First-principles data

Task: estimate the r2SCAN+rVV10 result for RaBaNH (space group R-3m).
Answer: magnetic moment 0.00 μB/atom

Task: estimate the DFT-r2SCAN result for Ba₂LaNi (space group #164).
Answer: magnetic moment 0.04 μB/atom

Task: estimate the DFT-HSE06 result for Ta₃Ir₃ZnSb₂ (space group #44).
Answer: magnetic moment 0.00 μB/atom

Q: What does DFT-PBEsol give for cesium tetraiodogallate (space group #82)?
A: The magnetic moment is 0.00 μB/atom.

Q: What does DFT-r2SCAN give for Lu₂ScRhC₄ (space group #71)?
A: The magnetic moment is 0.00 μB/atom.

Task: estimate the r2SCAN+rVV10 result for thallium monotelluride (space group #164).
Answer: magnetic moment 0.00 μB/atom

Q: What does DFT-r2SCAN give for ScTiNi₂P₂ (space group #11) (remark: the magnetic order is undecided)?
A: The magnetic moment is 0.12 μB/atom.

Q: What does DFT-r2SCAN give for Sr₂PtAs (space group #225)?
A: The magnetic moment is 0.00 μB/atom.